Simulation summary

[PBEsol ΔSCF on r²SCAN+rVV10 geometries] a-Al2O3 (7.2 OH/nm²), surface Al atom (bonded to 4 O, and to C of the adsorbate; 1.5 Å below the adsorbate-free surface's top heavy atom) beside intact adsorbed CH2, coverage 0.90 per nm² (remark: one small patch, and a learned potential made the glass; the surface is metastable, as it has a lower form; its calibration, in a metal, may not carry over; at best metastable, as a reacted form is lower; a bond of the surface opens): BE(Al 2p3/2) relative to E_vac of the surface prior to adsorption (single-line experimental calibration) = 79.14 eV